Simulation summary

When an ordered monolayer of the carboxylic acid C12H22O2 (R-COOH → RCOO* + H*, R = undec-10-enyl, H* on a surface anion) on clean rutile SnO2(110) slab (2.33 molecules per nm², 1 per cell) is calculated with rev-vdW-DF2 (remark: this kind of calculation missed its lab check; sensitive to the slab's thickness; such tilts were far too large), the θ_tilt of the chains (vs surface normal) is 67 °.

When an ordered monolayer of the thiol C18H38S (R-SH → RS* + ½ H2, R = octadecyl) on pristine Ni(111) (3.85 molecules per nm², 1 per cell) is calculated with rev-vdW-DF2 (remark: this kind of calculation missed its lab check; such tilts were far too large), the θ_tilt of the chains (vs surface normal) is 48 °.